r2SCAN with half a core hole predicts that an O atom (neighbours Ga at 1.83 Å (which has 4 O), Ga at 1.93 Å (5 O), Zn at 2.04 Å (4 O)) in a-InGaZnO₄ (cooling rate 3 K/ps) (no defects, quench #4, broadening = 1 eV, energy calibrated to expt. ZnO peak) (remark: not checked against measurements; a learned potential made the glass) has an O K-edge absorption intensity at the top of peak 1 of 4 (as a cross section) of 1.02 Mb, an O K-edge XANES peak height (absolute cross section, 2nd of 4 peaks) of 0.94 Mb, a maximum cross-section of the 3rd of 4 peaks in the O K-edge absorption spectrum of 1.04 Mb and a peak absorption cross section σ_peak at the oxygen K edge (4th peak out of 4) of 0.43 Mb.